## platinum dialuminide in Fm3̄m, cobalt diffusion via vacancies, Al-site substitutional–vacancy pair, vacancy also on the Al site
DFT-r2SCAN results
Bader atomic charge of cobalt in the transition-state configuration: -0.04 e
transition-state cobalt magnetic moment: 1.88 Bohr magnetons
relaxation volume at the saddle point: -3.7 Å3
shortest Co-Pt interatomic distance at the saddle point: 2.50 Å
shortest Co-Al interatomic distance at the saddle point: 2.51 Å